Calculated properties

Nb$_{2}$W (P-3m1), +1% biaxial strain in the (0001) plane ({111} of the parent cubic lattice) by r2SCAN+rVV10 → density of electronic states g(E) within roughly 0.4 eV on either side of the Fermi level 0.848 states/eV per atom